DFT results

## CoHfAs (#62), DFT-r2SCAN optimised structure, b<sub>0</sub> < a<sub>0</sub> < c<sub>0</sub>
LAK results
remark: its Fermi surface is small, so slight doping could change this greatly
Sharvin conductance per unit area through the (111) plane: 0.0463 ×10¹⁵ S/m²

## HN(CH3)2 adsorbed on Si-terminated C49-TiSi2(021) (axes a < c < b)
rev-vdW-DF2 results
remark: this method missed its lab check
surface binding energy of the adsorbate, E<sub>b</sub> (negative if bound): -1.13 eV
formation energy referenced to gas-phase CH<sub>4</sub>, NH<sub>3</sub> and H<sub>2</sub>: 0.76 eV